Calculated properties

Q: What does r²SCAN + T-matrix and Boltzmann transport give for Cl at an interstitial site in zinc-blende silicon carbide (charge +1, no free-carrier scattering, 1e20 defects/cm³) (remark: this method missed its lab check on dopants that give free carriers; the defect's scattering is probably a little low; may not be converged in the phonon mesh)?
A: The κL at 200 K is 361 W/m·K, the κL at 400 K is 186 W/m·K and the κL at 600 K is 130 W/m·K.